| Compound | Case | Functional | Shortest H–Ru bond length between adsorbate and surface [Å] |
|---|---|---|---|
| atomic H on Cl-precovered Ru(0001) (6.9 Cl/nm²) | 1.02 nm² cell | rev-vdW-DF2 | 1.84 |